According to HSE06, CaGaSiH [P3m1] (in the SrGaSiH lattice) has a theoretical direct gap Eg,dir of 1.824 eV.